Calculated properties

Task: estimate the r2SCAN on HSE06 geometries result for nitrogen at the oxygen position in monoclinic zirconium dioxide [P2$_1$/c] (charge +2, spin 1/2, on the O site with 3 Zr at a mean 2.09 Å, about C1 symmetry, nucleus: Zr with 7 O at 2.03 to 2.29 Å, 3.12 Å from the atom with the most spin) (remark: the isotropic part is numerically unsure by about 3 MHz; the isotropic part lacks core polarization; in a test radical the isotropic part was over 25% off the all-electron value).
Answer: a$_{iso}$(⁹¹Zr) -17.5 MHz

Task: estimate the ωB97M-V//ωB97X-D3(BJ) result for the gas-phase ion-pair formation e⁻ + RuCpH → RuH⁺ + Cp⁻ + e⁻ (remark: not checked against measurements; a ground state's spin is unsure).
Answer: reaction threshold energy from thermochemistry at 0 K 10.19 eV